{"compound": "reaction Cu(P(CH3)3)(Cp)* → Cu(cyclo[CCHCHCHCH])(P(CH3)3)* + H* on Al-terminated θ-CuAl2(001) precovered with 16.4 H per nm²", "system": "1.83 nm² cell", "method": "optB88-vdW//rev-vdW-DF2", "remark": "the same calculation in rev-vdW-DF2 missed its lab check on clean surfaces' barriers; the surface itself rearranges; the layer rearranges into a higher form than its reference, and a lower one may exist; may include a further rebuilding of the surface", "reaction barrier measured from the adsorbed reactant [eV]": 1.65, "energy of the activated complex relative to the reactant in the gas phase [eV]": 0.69, "E_TS(covered) − E_TS(clean), both relative to the gas phase [eV]": 1.53}